Computed values

ωB97M-V//ωB97X-D3(BJ) predicts that the gas-phase dissociation Si(OH)(OEt)3⁺ → Si(OEt)3⁺ + OH (remark: not checked against measurements) has a dissociation energy at 0 K of 2.21 eV.